Computed values

RPBE predicts that diffusion of manganese in bulk ruthenium (remark: the same calculation in r2SCAN missed its lab check) has an energy of the substitutional Mn above the most stable state of Mn there of 0.00 eV and an energy of the pair of substitutional Mn and a vacancy on Ru sites above the most stable state of Mn there of 2.66 eV.